Computed values

compound, system, method, result
first transition state for Si-Ge bond cleavage by F⁻ in the SiGe cluster model Si(GeH3)(OH)2-GeH3 in water, "4 further explicit waters, etchant at 1 mol/L, associative path; at this point: Si-F forms", ωB97M-V/SMD//B3LYP-D4, Wiberg bond index of the Si–Ge bond to the leaving group 0.83; intrinsic atomic orbital (IAO) charge on the Si center 1.23 e; leaving-germanium IAO charge 0.08 e; Si-F Wiberg bond order (forming bond) 0.21
co-substituted antipolar Pbca-HfO2 with Gd at a cation fraction of 12.5% and F at an anion fraction of 6.25%, "σ = 0, single SQS configuration, Hf28Gd4O60F4", r²SCAN+rVV10, mean qB(Gd) 2.22 e; mean qB(Hf) 2.73 e; mean qB(O) -1.37 e; mean qB(F) -0.82 e